Calculated properties

| Crystal | Space group | System | Functional | Remark | Result | measured |
|---|---|---|---|---|---|---|
| In3Al2N5 | I-4m2 | neutral N vacancy (site 2 of 3), 50-atom cell, from the pure elements | PBEsol | - | E_f 2.68 eV | - |
| YScPd2Ga2 (11-20) surface | P-3m1 | 8.8 Å slab | r2SCAN | - | electron work function 4.12 eV | - |
| TaMoReSe6 | Cm | sheet, 2 layers | optB88-vdW | - | ionization energy 5.14 eV | - |
| Sc2Se (10-11) surface | P63/mmc | 8.9 Å slab | PBEsol | - | DOS near EF (about ±0.2 eV) 1.187 states/eV per atom | - |
| In3AlP3Sb | Pm | neutral antisite Al on the In sublattice (next to 4 P), 32-atom supercell | evGW0@r²SCAN | - | calculated largest energy gap near the Fermi level 0.513 eV; calculated HOMO-LUMO gap 0.513 eV | - |
| CaY2O2 (100) surface | I4/mmm | 9.7 Å slab | BEEF-vdW | - | electron work function 2.77 eV | - |
| TaNb5As2P4 | P1 | neutral antisite As on the Nb sublattice (site 3 of 5), 48-atom supercell, referenced to the pure elements | HSE06 | doubtful: it includes the strain energy of another functional's geometry | E_f 4.53 eV | - |
| NiAl12 | Im-3 | (001) surface, 3.7 Å film | r2SCAN | - | electron work function 4.04 eV | - |
| Cu3AgBi2O6 | P21/c | - | r2SCAN | doubtful: the cell and its end members may not have kept one structure | energy relative to the composition-weighted average of Ag2BiO3 and Cu2BiO3 in their Pc forms -5.997 meV atom⁻¹ | - |
| CaPtAs | P-6m2 | (11-20) surface, 4.2 Å film | PBEsol | - | surface energy per unit area 1.03 J/m2 | - |
| ErMnO3 | Pnma | - | r2SCAN | - | net magnetic moment μ 1.39 Bohr magnetons per atom | - |
| BaPt2As2 | I4/mmm | - | PBEsol | - | DOS near EF (about ±0.4 eV) 0.475 states/eV per atom | - |
| CsCdInP2 | C2/m | - | sX-LDA | - | calculated Eg^dir 0.851 eV | - |
| ε-HFeO2 | Pmn21 | (100) surface, 8.3 Å film | PBEsol | doubtful: two programs disagree under PBEsol | surface energy per unit area 1.63 J/m2 | HFeO2 (lepidocrocite (γ), Cmcm): mean surface energy 0.62 J/m² (surface enthalpy, unhydrated surface) |
| TiIrSi | Pnma | - | r2SCAN | - | DOS near EF (about ±0.4 eV) 0.609 states/eV per atom | - |
| AlB2-type ScB2 | P6/mmm | C substitutional on B, 1/16 substitution | rSCAN | doubtful: it includes the strain energy of another functional's geometry | substitutional energy 0.50 eV | - |
| SrMg2In9 | P4/mmm | neutral In vacancy (site 1 of 4), 24-atom supercell, referenced to the pure elements | vdW-DF3-opt1 | doubtful: it includes the strain energy of another functional's geometry | E_f 0.47 eV | - |
| SrMnNiGe2 (100) surface | I-4m2 | 8.3 Å slab | PET-OMat-S (machine-learned potential) | - | surface energy per unit area 1.04 J/m2 | - |
| Al2BP2As (100) surface | I-4m2 | 5.5 Å slab | r²SCAN+D4+SOC | doubtful | electron work function 5.32 eV | - |
| LiCdI3 | C2/m | freestanding sheet, 1-layer-thick film | r²SCAN+D3(BJ) | - | ionization energy 6.79 eV | - |
| RbCaCl3 | I4/mcm | (100) surface, 11.0 Å film | PBEsol | - | ionization energy 7.01 eV | - |
| MgFeCo3O8 | R-3m | neutral Xe interstitial, 26-atom supercell | HSE12s | - | net spin magnetic moment per cell 6 Bohr magnetons; largest local magnetic moment (spin contribution) 4.033 Bohr magnetons | - |
| Hf2Ir5Pt | Pbam | - | MS-PBEl | - | DOS near EF (about ±0.4 eV) 0.585 states/eV per atom | - |
| Sr4Pt2Cu6PbAs7 | C2 | dopants close together | rev-vdW-DF2 | - | DOS near EF (about ±0.4 eV) 0.385 states/eV per atom | - |